Calculated properties

1. Pb2SeTe (R3m, rhombohedral), (11-20) surface, 4.3 Å thick layer: HSE06 mean distance to the closest neighbouring atom 2.936 Å, extent of the slab's atomic coordinates along the surface normal 1.941 Å, closest atom–atom distance 2.838 Å
2. BeCdSe2 (I-42d), (110) surface, 8.0 Å film: HSE06 mean distance to the closest neighbouring atom 2.292 Å, extent of the slab's atomic coordinates along the surface normal 6.790 Å, closest atom–atom distance 2.142 Å
3. Ru2Co2NiAl5, (11-20) film, about 8 Å thick (on the ordered crystal's own axes), with Ga for the outermost Al: PBEsol mean distance to the closest neighbouring atom 2.464 Å, thickness d from the bottommost to the topmost atom 6.519 Å, nearest-neighbor distance between a substituted site and the rest of the film 2.444 Å
4. Co2Ni7, slab model of the (11-20) surface, ≈8-Å-thick layer, film plane {211} in the underlying cubic frame, outermost Ni exchanged for Al: PBEsol mean distance to the closest neighbouring atom 2.393 Å, thickness d from the bottommost to the topmost atom 7.709 Å, nearest-neighbor distance between a substituted site and the rest of the film 2.410 Å
5. Ti4MnRh3 (P4/mmm, tetragonal), (110) surface, 8.4 Å thick layer: r2SCAN mean distance to the closest neighbouring atom 2.517 Å, extent of the slab's atomic coordinates along the surface normal 6.736 Å, closest atom–atom distance 2.367 Å
6. Li2Nb2Se3S (P3m1), (11-20) surface, 5.2 Å film: r2SCAN mean distance to the closest neighbouring atom 2.477 Å, extent of the slab's atomic coordinates along the surface normal 4.030 Å, closest atom–atom distance 2.347 Å
7. Au3InSbBi (P21/m), (001) surface, 8.8 Å film: PBEsol mean distance to the closest neighbouring atom 2.707 Å, extent of the slab's atomic coordinates along the surface normal 6.713 Å, closest atom–atom distance 2.640 Å
8. PtSSe (C2/m, monoclinic), isolated sheet, 3L: HSE06+D3 mean distance to the closest neighbouring atom 2.408 Å, thickness d from the bottommost to the topmost atom 13.47 Å, mean spacing of neighbouring layers 5.361 Å
9. Nb5Mo (Cmmm, orthorhombic), (010) surface, 13.7 Å thick layer: PBEsol mean distance to the closest neighbouring atom 2.730 Å, extent of the slab's atomic coordinates along the surface normal 11.29 Å, closest atom–atom distance 2.675 Å
10. TaRh2 (Cmmm, orthorhombic), (010) surface, 11.9 Å thick layer: r2SCAN mean distance to the closest neighbouring atom 2.678 Å, extent of the slab's atomic coordinates along the surface normal 9.903 Å, closest atom–atom distance 2.629 Å
11. Ba2Fe2OSe2F2 (I4/mmm, tetragonal), (100) surface, 4.1 Å thick layer: PBEsol mean distance to the closest neighbouring atom 2.340 Å, extent of the slab's atomic coordinates along the surface normal 4.711 Å, closest atom–atom distance 1.989 Å
12. K2NiF4-type potassium tetrafluorocobaltate(II) (I4/mmm, tetragonal), (001) surface, 6.5 Å thick layer: r2SCAN mean distance to the closest neighbouring atom 2.223 Å, extent of the slab's atomic coordinates along the surface normal 4.003 Å, closest atom–atom distance 2.001 Å
13. TaMoN2 (P-3m1, trigonal), (11-20) surface, 4.3 Å thick layer: r2SCAN mean distance to the closest neighbouring atom 2.111 Å, extent of the slab's atomic coordinates along the surface normal 2.733 Å, closest atom–atom distance 2.097 Å
14. TaO2 (tantalum dioxide) (P2_1/c, monoclinic), (001) surface, 10.1 Å thick layer: r2SCAN mean distance to the closest neighbouring atom 1.937 Å, extent of the slab's atomic coordinates along the surface normal 9.644 Å, closest atom–atom distance 1.845 Å
15. Gd2O3 (gadolinia), slab model of the (11-20) surface, approx. thickness 7 Å, Sc instead of the outermost Gd: PBEsol mean distance to the closest neighbouring atom 2.053 Å, thickness d from the bottommost to the topmost atom 5.554 Å, nearest-neighbor distance between a substituted site and the rest of the film 1.950 Å
16. PdAg4Zn5 (P4/mmm), (101) surface, 12.1 Å film: r2SCAN mean distance to the closest neighbouring atom 2.642 Å, extent of the slab's atomic coordinates along the surface normal 11.38 Å, closest atom–atom distance 2.495 Å
17. SrAg2GeSi (I4mm, tetragonal), (100) surface, 4.4 Å thick layer: r2SCAN mean distance to the closest neighbouring atom 2.584 Å, extent of the slab's atomic coordinates along the surface normal 3.054 Å, closest atom–atom distance 2.374 Å
18. Zr3FeAl3Si2 (P-62m), (10-10) surface, 11.4 Å film: r2SCAN mean distance to the closest neighbouring atom 2.545 Å, extent of the slab's atomic coordinates along the surface normal 9.937 Å, closest atom–atom distance 2.475 Å
19. NbPd2 (I4/mmm), (100) surface, 8.4 Å film: r2SCAN mean distance to the closest neighbouring atom 2.633 Å, extent of the slab's atomic coordinates along the surface normal 6.639 Å, closest atom–atom distance 2.553 Å
20. TiGe2 (titanium digermanide), slab model of the (0001) surface, approx. thickness 11 Å, V instead of the outermost Ti: PBEsol mean distance to the closest neighbouring atom 2.597 Å, thickness d from the bottommost to the topmost atom 9.129 Å, nearest-neighbor distance between a substituted site and the rest of the film 2.495 Å
21. body-centered cubic vanadium, (10-10) surface, 11.1 Å thick layer: r2SCAN mean distance to the closest neighbouring atom 2.417 Å, extent of the slab's atomic coordinates along the surface normal 9.253 Å
22. Nb4B2SnS (P-6m2, hexagonal), (11-20) surface, 8.2 Å thick layer: r2SCAN mean distance to the closest neighbouring atom 2.321 Å, extent of the slab's atomic coordinates along the surface normal 7.186 Å, closest atom–atom distance 2.149 Å
23. Mn2Fe5 (P-1, triclinic), (010) surface, 10.6 Å thick layer: r2SCAN mean distance to the closest neighbouring atom 2.436 Å, extent of the slab's atomic coordinates along the surface normal 10.59 Å, closest atom–atom distance 2.271 Å
24. K2TlBr3 (Immm, orthorhombic), (001) surface, 7.0 Å thick layer: HSE06 mean distance to the closest neighbouring atom 3.298 Å, extent of the slab's atomic coordinates along the surface normal 4.746 Å, closest atom–atom distance 3.249 Å